Calculated properties

DFT-LDA gives CuAlO2 in P4/mmm a formation energy of -1.54 eV/atom. MACE-MPA-0+D3(BJ) (machine-learned potential) gives In₆Ga₂Te₃Se₅ in Pm (remark: without LO-TO splitting) a maximum zone-center phonon frequency (no LO-TO splitting) of 240 cm^-1. DFT-LDA gives LiBS₂ in P3m1 (uniaxial [0001] strain of +2%) a mean strain normal to the load axis of -0.220 %. DFT (PBEsol) predicts that IrNi₇Ge₂Si₆ in Pm (remark: doubtful: it includes the strain energy of another functional's geometry) has a formation energy of -0.54 eV/atom.